## cubic Rb<sub>2</sub>Se
HSE results
magnetic moment per atom: 0.0 μB/atom

## Zn2GeS4 [I-4]
HSE results
magnetic moment per atom: 0.0 μB/atom

## Cu2Al2TeS3 [C2]
r2SCAN+rVV10 results
magnetic moment per atom: 0.0 μB/atom

## TbPd₂Ge₂ [I4/mmm]
r²SCAN results
remark: 4f moments left out
magnetic moment per atom: 0.0 μB/atom

## Al<sub>4</sub>GeO<sub>8</sub> [C2/m]
HSE results
magnetic moment per atom: 0.0 μB/atom

## Cs<sub>16</sub>Ag<sub>8</sub>Sc<sub>7</sub>SbBr<sub>48</sub> [Fm-3m]
HSEsol results
magnetic moment per atom: 0.0 μB/atom

## Sr<sub>2</sub>GdMoO<sub>6</sub> [P2<sub>1</sub>/c]
r2SCAN+U results
remark: the magnetic order is undecided
magnetic moment per atom: 0.6 μB/atom

## Tl2Zn3F8 [R-3m]
r2SCAN+rVV10 results
magnetic moment per atom: 0.0 μB/atom

## Cu<sub>2</sub>CdSnSe<sub>3</sub>S [Cm]
r2SCAN+rVV10 results
magnetic moment per atom: 0.0 μB/atom

## NdU2Ni9 [R-3m]
r²SCAN results
remark: 4f moments left out
magnetic moment per atom: 0.0 μB/atom

## Ba<sub>7</sub>ZrTa<sub>8</sub>O<sub>16</sub>N<sub>8</sub> [Pm]
r²SCAN results
magnetic moment per atom: 0.0 μB/atom

## Cu<sub>6</sub>SnGe [Pmm2]
r²SCAN results
magnetic moment per atom: 0.0 μB/atom